Crystal	Symmetry	System	Method	Remark	Result
amorphous In-Ga-Zn oxide (In:Ga:Zn = 1:2:1)	-	In atom (with a share of the trapped electrons; neighbours O at 2.12, 2.16, 2.18 and 2.46 Å; nearest metal Ga at 2.67 Å; 1.44 Å from the defect) at an O vacancy (charge 0; the missing O was bonded to 1 In, 2 Ga and 1 Zn; nearest metals In at 1.4 Å, Ga at 1.8 Å, Zn at 2.5 Å, Ga at 2.5 Å and Ga at 3.5 Å)	r²SCAN	such values missed their lab check, which had only other elements; a learned potential made the glass	¹¹⁵In quadrupolar coupling constant C_Q 304 MHz; asymmetry η_Q of the quadrupole coupling tensor 0.68
(111) surface of silicon with one H atop every top-layer Si atom	-	etch step (*Si)GeH3 + HCl(g) → *SiH + GeH3Cl(g) (HCl breaking the last Ge-Si back bond), 1.15 nm² surface cell	transition-state theory on ωB97M-V//r²SCAN+rVV10 with a CCSD(T) cluster correction	r2SCAN+rVV10 missed its lab check on barriers	log10 of the gas-surface reaction rate per open site in s⁻¹ at 1 Torr and 25 °C, gas phase as the initial state -26.4; log10 of the gas-surface reaction rate per open site in s⁻¹ at 1 Torr and 250 °C, gas phase as the initial state -14.0; log10 of the gas-surface reaction rate per open site in s⁻¹ at 1 Torr and 600 °C, gas phase as the initial state -7.3; log10 of the rate constant (s⁻¹) from the adsorbed state at 25 °C -19.7
Ti(CH₃CH(CH₂)CH₃)Cl₃* + H* → TiCl₃* + CH₃CH(CH₃)CH₃* on the Al-terminated Al₃Ti(110) surface	-	-	rev-vdW-DF2	this method puts whole depositions too far uphill	reaction energy at infinite separation of the adsorbed species -0.28 eV
amorphous In-Zn-O with In:Zn = 1:3	-	O atom (bonded to 4 Zn at 1.94 to 2.32 Å), sample 4, generated by quenching, no defect introduced	HSE06 on r²SCAN geometries	such values missed their lab check; a learned potential made the glass	¹⁷O C_Q -2.17 MHz
wurtzite GaN with P on 4.17% of the anion sites	-	stress-free, Ga48P2N46 cell, single domain	DFT-LDA	the same calculation in r2SCAN+rVV10 missed its lab check	d33 2.7 pm/V; d31 -1.4 pm/V; d15 -3.2 pm/V; effective d33,f of a film clamped by its substrate, along c 1.99 pm/V
SiH2(NHtBu)2 adsorbed on Ru(0001), with a quarter layer of O in hcp hollows (2×2)	-	molecular adsorbate, areal density 0.57 nm⁻²	r²SCAN+rVV10	at best metastable, as a reacted form is lower in r2SCAN+rVV10	shortest H_ads–Ru_surf bond distance 1.75 Å; d_min(H···O) for N-H···O hydrogen bonds donated by the adsorbate 1.98 Å; largest Δd(Si-H) on adsorption 0.106 Å; largest Δd(Si-N) on adsorption -0.035 Å; largest Δd(C-N) on adsorption 0.016 Å
free-standing (101) slab of polar orthorhombic (Pca21) Hf₀.₅Zr₀.₅O₂ with 12 cation layers	-	adsorbed OH⁻/H⁺ pairs at 1 per 37 Å² (anion on the positive face, cation on the negative), alternately stacked Hf and Zr planes, polar direction parallel to c	one-shot HSE06 on r²SCAN+rVV10 orbitals and geometries	not checked against measurements; sensitive to the arrangement of H	ionization energy shift with respect to the bare film (referenced to the bulk band edge, average of both faces) -0.54 eV
alpha-quartz SiO2	P3221	N on O's site next to interstitial Cu, in its lowest form at each charge	DD-r²SCAN	not checked against measurements	(0/+) thermodynamic transition level above the valence band edge 5.02 eV; pressure coefficient of ε(+1/0) − E_V 27 meV/GPa; rate of change with pressure of E_C − E_T for the (+1/0) level 102 meV/GPa